Calculated properties

Calculations on CdAt2 (P42/nmc) with HSE06+D3 yield a volume of 45 Å³/atom.
Calculations on Hf4PtS6Se4 (P3m1) with rVV10 yield a volume of 23 Å³/atom.
Experiment gives unstrained ZnAl2Se4 (chalcopyrite type, I-4) a density of 4.37 g/cm³. With HSE06 hybrid DFT, we obtain for ZnAl2Se4 (I-42m) (-2% biaxial strain in the (110) plane) a lattice constant a of 5.420 Å, a lattice constant c of 11.16 Å, a density of 4.411 g/cm³, a mean distance to the nearest neighbour of 2.403 Å, a shortest distance from Zn to its first shell of neighbours of 2.449 Å and a longest distance from Zn to its first shell of neighbours of 2.453 Å.
Calculations on TaAg2Al3 (P4mm) with DFT (PBEsol) yield a resistivity times mean free path, ρλ (along c) of 18.54 10⁻¹⁶ Ω m².